Simulation summary

Compound	System	Theory	Remark	Result
Mo((CH3)3CN)2Cl2* -> Mo((CH3)3CN)2Cl* + Cl* on Mo(110) with 11.4×10¹⁴ Si cm⁻² preadsorbed	in-plane cell area 1.75 nm²	optB88-vdW//rev-vdW-DF2	the same calculation in rev-vdW-DF2 missed its lab check on clean surfaces' barriers; the surface itself rearranges	E_TS − E(gas-phase reactant) -2.27 eV
reaction Ru(PhEt)(chd)* → Ru(PhEt)* + chd* on Ru(10-15) precovered with 5.9 O per nm²	1.69 nm² cell, PhEt: ethylbenzene, chd: 1,3-cyclohexadiene	RPBE//rev-vdW-DF2	the barrier may be far too high, as the path may not begin at the reactant's lowest pose; the layer rearranges into a higher form than its reference, and a lower one may exist; the search may have missed a lower arrangement of the layer; only an estimate, as no saddle converged	E_TS − E(gas-phase reactant) 0.32 eV; E_TS(covered) − E_TS(clean), both relative to the gas phase 2.09 eV
the reaction Ir(C2H4)2(acac)* → Ir(C2H4)(acac)* + C2H4* on Ir(111) precovered with 5.0 C2H5 per nm²	1.61 nm² cell, acac: acetylacetonate	RPBE//rev-vdW-DF2	any barrier to entering the layer is left out; DFT didn't follow the whole path	E_TS − E(gas-phase reactant) 4.29 eV